[DFT-r2SCAN] Sm3NiSi2 (No. 62): μ_net without 4f moments = 0.95 μB per formula unit, μ₀M (excl. 4f moments) = 0.079 T, spin polarization P at EF (%, excl. 4f moments) = 43
[r²SCAN+rVV10] TiGeTe3 (Pnma): mean atomic volume = 29.2 Å^3/atom
[r²SCAN+rVV10 shifted to the HSE06 gap] TbPSe4 (No. 2): n (λ = 589 nm, E at 18° to c) = 2.64, n(589 nm) at 13° from the b axis = 2.77, refractive index nearly perpendicular to (100) at a wavelength of 589 nm = 2.89
[DFT-r2SCAN] Hf2NiPtCu2Al2 (No. 115): absolute value of the nuclear quadrupole coupling constant of nickel = 1.20 MHz, highest Ni NQR frequency = 0.599 MHz, Al-site Vzz = -0.15 ×10²¹ V/m², EFG asymmetry parameter η at the Al site = 0.82, absolute value of the nuclear quadrupole coupling constant of aluminum = 0.540 MHz, highest Al NQR frequency = 0.147 MHz
[r²SCAN+rVV10] Ba2SeCl2 (No. 164): Cl-site Vzz = 0.198 ×10²¹ V/m², EFG asymmetry parameter η at the Cl site = 0.00, absolute value of the nuclear quadrupole coupling constant of chlorine = 0.392 MHz, highest Cl NQR frequency = 0.196 MHz
[DFT-r2SCAN] Ti3CoN (No. 63): L* (CIELAB colour) = 76, color coordinate a* = 2, b* = 0.00, C*ab = 2
[r²SCAN+rVV10] Cs2NbBr4F2 (C2/m): maximum sphere-projected spin moment = 0.41 μB
[r²SCAN+rVV10] Cs2B12Br12 (No. 148): ΔEf = -0.77 eV per atom